First-principles data

formula  case  method  WBI(Al–P_leaving)  IAO-derived charge of the aluminum center [e]  IAO partial charge of the leaving phosphorus atom [e]  Wiberg bond order of the Al–Br bond being formed
second activated complex formed as HBr splits the aluminum–phosphorus bond of Al(OH)2(H2O)-PH2 (a cluster mimicking AlP) in aqueous solution  3 further explicit waters, etchant at 1 mol/L, its parts already together, a path on which the metal first binds the new group; at this point: Al-Br forms  ωB97M-V/SMD//B3LYP-D4  0.44  1.33  0.22  0.23